Si(111), with one H on each top Si atom, then modified (added HF: 1.7 per nm²), recoil ejection of SiHF2 from the surface, kick along the outward normal to the group SiHF2 as a whole, which has 1 Si-Si bond to the surface and whose Si lies 0.65 Å below the highest atom, 1.15 nm² cell at 0 K by r²SCAN molecular dynamics (remark: this method missed its lab check on differences between elements' cohesive energies; the threshold for a recoil of one of its atoms alone could be quite different) -> threshold recoil energy 4.28 eV, ratio of the threshold recoil energy to the frozen-atom removal energy 1.44